{"formula": "La2RhPt7Ge", "sg": "Amm2", "xc": "r2SCAN meta-GGA", "absorption of a small sphere in water (400 to 700 nm) [μm²/μm³]": 16, "absorption of a small sphere in water (700 to 1350 nm) [μm²/μm³]": 3.8}
{"formula": "AgAu5Zn2", "sg": "Immm", "xc": "r2SCAN meta-GGA", "absorption of a small sphere in water (400 to 700 nm) [μm²/μm³]": 26, "absorption of a small sphere in water (700 to 1350 nm) [μm²/μm³]": 2.5}
{"formula": "ZrCuAg2", "sg": "Pmm2", "xc": "r2SCAN meta-GGA", "absorption of a small sphere in water (400 to 700 nm) [μm²/μm³]": 24, "absorption of a small sphere in water (700 to 1350 nm) [μm²/μm³]": 3.7}
{"formula": "Ti2Co2Pt2ZnAl", "sg": "P-4m2", "xc": "r2SCAN meta-GGA", "absorption of a small sphere in water (400 to 700 nm) [μm²/μm³]": 9.0, "absorption of a small sphere in water (700 to 1350 nm) [μm²/μm³]": 3.4}
{"formula": "MgIn5Sn4", "sg": "P4/mmm", "xc": "r2SCAN meta-GGA", "absorption of a small sphere in water (400 to 700 nm) [μm²/μm³]": 4.7, "absorption of a small sphere in water (700 to 1350 nm) [μm²/μm³]": 1.1}
{"formula": "Y4Ni2Zn3", "sg": "P2/m", "xc": "r2SCAN meta-GGA", "absorption of a small sphere in water (400 to 700 nm) [μm²/μm³]": 21, "absorption of a small sphere in water (700 to 1350 nm) [μm²/μm³]": 6.2}
{"formula": "TiNiPdZn", "sg": "I-4m2", "xc": "r2SCAN meta-GGA", "absorption of a small sphere in water (400 to 700 nm) [μm²/μm³]": 11, "absorption of a small sphere in water (700 to 1350 nm) [μm²/μm³]": 3.9}
{"formula": "Sc2Pt9Ga", "sg": "P4/mmm", "xc": "r2SCAN meta-GGA", "absorption of a small sphere in water (400 to 700 nm) [μm²/μm³]": 8.2, "absorption of a small sphere in water (700 to 1350 nm) [μm²/μm³]": 4.5}
{"formula": "Ti3PN", "sg": "Cmcm", "xc": "r2SCAN meta-GGA", "absorption of a small sphere in water (400 to 700 nm) [μm²/μm³]": 17, "absorption of a small sphere in water (700 to 1350 nm) [μm²/μm³]": 4.5}
{"formula": "ScTa5C6", "sg": "C2/m", "xc": "r2SCAN meta-GGA", "absorption of a small sphere in water (400 to 700 nm) [μm²/μm³]": 23, "absorption of a small sphere in water (700 to 1350 nm) [μm²/μm³]": 6.4}
{"formula": "LaMgAg4", "sg": "F-43m", "xc": "r2SCAN meta-GGA", "absorption of a small sphere in water (400 to 700 nm) [μm²/μm³]": 25, "absorption of a small sphere in water (700 to 1350 nm) [μm²/μm³]": 4.5}
{"formula": "Nb2RuTe4", "sg": "C2/m", "xc": "r2SCAN meta-GGA", "absorption of a small sphere in water (400 to 700 nm) [μm²/μm³]": 11, "absorption of a small sphere in water (700 to 1350 nm) [μm²/μm³]": 5.4}
{"formula": "Ti2TaMo", "sg": "F-43m", "xc": "r2SCAN meta-GGA", "absorption of a small sphere in water (400 to 700 nm) [μm²/μm³]": 14, "absorption of a small sphere in water (700 to 1350 nm) [μm²/μm³]": 5.6}
{"formula": "C14 Laves phase Li2Ca", "sg": "P63/mmc", "xc": "r2SCAN meta-GGA", "absorption of a small sphere in water (400 to 700 nm) [μm²/μm³]": 117, "absorption of a small sphere in water (700 to 1350 nm) [μm²/μm³]": 1.8}
{"formula": "Y5Sn2Si2", "sg": "Cmce", "xc": "r2SCAN meta-GGA", "absorption of a small sphere in water (400 to 700 nm) [μm²/μm³]": 17, "absorption of a small sphere in water (700 to 1350 nm) [μm²/μm³]": 6.6}
{"formula": "CaCu9Sn2", "sg": "P4/mbm", "xc": "r2SCAN meta-GGA", "absorption of a small sphere in water (400 to 700 nm) [μm²/μm³]": 16, "absorption of a small sphere in water (700 to 1350 nm) [μm²/μm³]": 4.1}
{"formula": "BiGaSe", "sg": "P3m1", "xc": "r²SCAN+rVV10", "absorption of a small sphere in water (400 to 700 nm) [μm²/μm³]": 16, "absorption of a small sphere in water (700 to 1350 nm) [μm²/μm³]": 14}
{"formula": "SrPdPtSn2", "sg": "I-4m2", "xc": "r2SCAN meta-GGA", "absorption of a small sphere in water (400 to 700 nm) [μm²/μm³]": 28, "absorption of a small sphere in water (700 to 1350 nm) [μm²/μm³]": 7.6}
{"formula": "Sc2Ga2Al3", "sg": "C2/m", "xc": "r2SCAN meta-GGA", "absorption of a small sphere in water (400 to 700 nm) [μm²/μm³]": 13, "absorption of a small sphere in water (700 to 1350 nm) [μm²/μm³]": 5.1}
{"formula": "Zr8Bi", "sg": "I4/mmm", "xc": "r2SCAN meta-GGA", "absorption of a small sphere in water (400 to 700 nm) [μm²/μm³]": 14, "absorption of a small sphere in water (700 to 1350 nm) [μm²/μm³]": 4.4}
{"formula": "CaCu8Zn4", "sg": "I4/mmm", "xc": "r2SCAN meta-GGA", "absorption of a small sphere in water (400 to 700 nm) [μm²/μm³]": 19, "absorption of a small sphere in water (700 to 1350 nm) [μm²/μm³]": 2.4}
{"formula": "Ca3Pt7Ga2", "sg": "R-3m", "xc": "r2SCAN meta-GGA", "absorption of a small sphere in water (400 to 700 nm) [μm²/μm³]": 18, "absorption of a small sphere in water (700 to 1350 nm) [μm²/μm³]": 4.3}
{"formula": "YAgZnGa2", "sg": "I-4m2", "xc": "r2SCAN meta-GGA", "absorption of a small sphere in water (400 to 700 nm) [μm²/μm³]": 18, "absorption of a small sphere in water (700 to 1350 nm) [μm²/μm³]": 6.5}
{"formula": "Hf2SnB", "sg": "R-3m", "xc": "r2SCAN meta-GGA", "absorption of a small sphere in water (400 to 700 nm) [μm²/μm³]": 13, "absorption of a small sphere in water (700 to 1350 nm) [μm²/μm³]": 4.9}